{"formula": "TaNbW₁₄", "sg": "#65", "xc": "DFT (r2SCAN)", "states at Fermi level with spin-orbit coupling [per eV per atom]": 0.33, "cohesive energy with spin-orbit coupling [eV/atom]": 7.56}
{"formula": "Ag₁₄ZnSb", "sg": "#38", "xc": "DFT (r2SCAN)", "states at Fermi level with spin-orbit coupling [per eV per atom]": 0.24}